Computed values

C₆H₄BrAsO₂ (P1, No. 1) (under an applied pressure of 2 GPa) was studied in MACE-MPA-0+D3(BJ) (machine-learned potential), where its volume equals 13 Å³ per atom.
FeNi4Zn2Sn (P4/mmm) (on the lattice of FeIr4Zn2Sn) was studied in r²SCAN (remark: doubtful), where its orbital moment of the most magnetic element equals 0.057 μB.
Within HSE06+D3, AlIn3Br12 (C2) (+1.6% biaxial strain in the (100) plane) is found to have a longest distance from In to its first shell of neighbours of 2.705 Å and a strain normal to the (100) plane of -0.741 %.
Within r2SCAN-L, Ca3LaSe4 (Cmmm) (-1.5% uniaxial strain along [010]) is found to have a density of states within about 0.2 eV of the Fermi level of 0.294 states/eV per atom.
ZrTi7N4 (Amm2) was studied in r²SCAN, where its lattice constant a equals 6.129 Å, its lattice constant b equals 7.002 Å, its lattice constant c equals 7.169 Å, its density equals 5.206 g/cm³, its mean distance to the nearest neighbour equals 2.075 Å and its shortest distance from N to its first shell of neighbours equals 2.047 Å.
CdErCsTe₃ (Cmcm, No. 63) (under uniaxial strain of +1.5% in the [001] direction, other dimensions fixed) was studied in GGA-PBEsol, where its density of states within about 0.4 eV of the Fermi level equals 0.868 states/eV per atom, its spin polarisation near the Fermi level equals -73.55 %, its largest spin moment on one atom equals 2.619 μB, its energy relative to the unstrained cell equals 1.291 meV/atom and its uniaxial stress, positive in tension equals 0.727 GPa.
Heusler InPd₂Mn ((001)-plane biaxial strain: +1%) was studied in HSE06, where its magnetic moment equals 1.2 μB per atom.
CaPb₂B₆O₁₂ (R3̄, No. 148) was studied in GLLB-SC (remark: doubtful), where its electron effective mass equals 2.61 electron masses.